DFT results

Within r²SCAN+rVV10, rhombohedral EuCN$_{2}$ (R-3m, No. 166) is found to have a V/N of 16 Å^3/atom.

Within r²SCAN, monoclinic Ba$_{4}$CuO$_{5}$ (P2$_{1}$/m, No. 11) is found to have a D$_{calc}$ of 5.92 g/cm³, a formation energy with respect to competing phases of 73 meV/atom and an energy of cohesion of 4.97 eV per atom.

Hf2Ni3Si8 (Amm2) was studied in r²SCAN, where its net magnetic moment μ equals 0.0 μB/atom.

orthorhombic CsCrF$_{5}$ (Pnma, No. 62) was studied in r²SCAN+rVV10, where its D$_{calc}$ equals 4.07 g/cm³, its formation energy with respect to competing phases equals -36 meV/atom and its energy of cohesion equals 4.28 eV per atom.